First-principles data

compound  theory  distance to the nearest S atom (at the easiest hop's saddle) [Å]  height above the clean surface's outermost atom (at the easiest hop's saddle) [Å]  Bader charge (at the easiest hop's saddle) [e]  magnitude of its Hirshfeld spin moment (at the easiest hop's saddle) [μB]
isolated Al adatom on single-layer WS2  r2SCAN+rVV10  2.61  2.09  0.74  0.26